Computed values

intermediate in the aqueous oxidation of the Si-C bond of Si(OSiH3)3-CH3 (a cluster model of a low-k organosilicate) by HO2⁻, 3 further explicit waters, etchant at 1 mol/L, multistep oxidation; at this point: adduct by ωB97M-V/SMD//B3LYP-D4 → Wiberg bond index (WBI) for the Si-C bond to the departing group 0.77, IAO partial charge of the central Si 1.74 e, IAO charge on the leaving C -0.90 e
intermediate in the aqueous cleavage of the Si-C bond of Si(OH)3-CH2SiH3 (a cluster model of SiC or SiCO) by HF2⁻, no further explicit waters, etchant at 1 mol/L, associative path; at this point: adduct by ωB97M-V/SMD//B3LYP-D4 → Wiberg bond index (WBI) for the Si-C bond to the departing group 0.72, IAO partial charge of the central Si 1.82 e, IAO charge on the leaving C -1.12 e, WBI of the newly formed Si–F bond 0.45
second transition state in the aqueous cleavage of the Si-C bond of SiF3-CH3 (a cluster model of a low-k organosilicate) by F⁻, 1 further explicit water, etchant at 1 mol/L, associative path; at this point: Si-O forms by ωB97M-V/SMD//B3LYP-D4 (remark: the vibrations don't confirm a saddle) → Wiberg bond index (WBI) for the Si-C bond to the departing group 0.74, IAO partial charge of the central Si 1.92 e, IAO charge on the leaving C -0.93 e, Wiberg bond index of the forming Si–O bond 0.15
first transition state in the aqueous cleavage of the Si-C bond of Si(OH)3-CH3 (a cluster model of a low-k organosilicate) by NH2O⁻, 3 further explicit waters, etchant at 1 mol/L, associative path; at this point: Si-O forms by ωB97M-V/SMD//B3LYP-D4 → Wiberg bond index (WBI) for the Si-C bond to the departing group 0.78, IAO partial charge of the central Si 1.79 e, IAO charge on the leaving C -0.93 e, Wiberg bond index of the forming Si–O bond 0.22
intermediate in the aqueous cleavage of the Si-C bond of Si(OH)3-CH3 (a cluster model of a low-k organosilicate) by water (helped by ethylenediamine), 3 further explicit waters, etchant at 1 mol/L, associative path; at this point: adduct by ωB97M-V/SMD//B3LYP-D4 → Wiberg bond index (WBI) for the Si-C bond to the departing group 0.75, IAO partial charge of the central Si 1.76 e, IAO charge on the leaving C -0.92 e
first transition state in the aqueous cleavage of the Si-C bond of Si(OH)F2-CH2SiH3 (a cluster model of SiC or SiCO) by acid hydrolysis with H3O⁺, 3 further explicit waters, etchant at 1 mol/L, associative path; at this point: Si-O forms by ωB97M-V/SMD//B3LYP-D4 → Wiberg bond index (WBI) for the Si-C bond to the departing group 0.81, IAO partial charge of the central Si 1.92 e, IAO charge on the leaving C -1.14 e, Wiberg bond index of the forming Si–O bond 0.20
the first intermediate in the aqueous cleavage of the Si-C bond of SiF3-CH3 (a cluster model of a low-k organosilicate) by HF2⁻, 6 further explicit waters, etchant at 1 mol/L, associative path; at this point: adduct by ωB97M-V/SMD//B3LYP-D4 → Wiberg bond index (WBI) for the Si-C bond to the departing group 0.79, IAO partial charge of the central Si 1.95 e, IAO charge on the leaving C -0.94 e
intermediate in the aqueous cleavage of the Si-C bond of Si(OH)3-CH=CH2 (a cluster model of a low-k film, as made or after a plasma) by HF2⁻, 3 further explicit waters, etchant at 1 mol/L, associative path; at this point: adduct by ωB97M-V/SMD//B3LYP-D4 → Wiberg bond index (WBI) for the Si-C bond to the departing group 0.75, IAO partial charge of the central Si 1.79 e, IAO charge on the leaving C -0.59 e, WBI of the newly formed Si–F bond 0.44
intermediate in the aqueous cleavage of the Si-C bond of Si(OSiH3)(OH)2-CH3 (a cluster model of a low-k organosilicate) by OH⁻, 3 further explicit waters, etchant at 1 mol/L, associative path; at this point: adduct by ωB97M-V/SMD//B3LYP-D4 → Wiberg bond index (WBI) for the Si-C bond to the departing group 0.76, IAO partial charge of the central Si 1.76 e, IAO charge on the leaving C -0.92 e
intermediate in the aqueous cleavage of the Si-C bond of Si(OH)3-CH2SiH3 (a cluster model of SiC or SiCO) by water, 3 further explicit waters, in pure water, associative path; at this point: adduct by ωB97M-V/SMD//B3LYP-D4 → Wiberg bond index (WBI) for the Si-C bond to the departing group 0.73, IAO partial charge of the central Si 1.77 e, IAO charge on the leaving C -1.11 e
the intermediate in the aqueous cleavage of the Si-C bond of Si(CH2SiH3)F2-CH2SiH3 (a cluster model of SiC or SiCO) by HF, 3 further explicit waters, etchant at 1 mol/L, associative path; at this point: adduct by ωB97M-V/SMD//B3LYP-D4 → Wiberg bond index (WBI) for the Si-C bond to the departing group 0.79, IAO partial charge of the central Si 1.78 e, IAO charge on the leaving C -1.10 e